First-principles data

compound & symmetry & case & method & remark & γ$_{surf}$ [J m-2] \\
\hline
ZrVTc2 & Fm-3m & (100) surface & DFT (r2SCAN) & - & 2.68 \\
spinel MnO$_4$Rh$_2$(211) surface & - & - & r2SCAN+U & may be polar & 1.76 \\
AlHfMo(211) surface & Imma & - & DFT (r2SCAN) & - & 2.21 \\
TlIn3S5 & C2/m & (100) surface & DFT (r2SCAN) & perhaps lowered by a distortion & 0.30 \\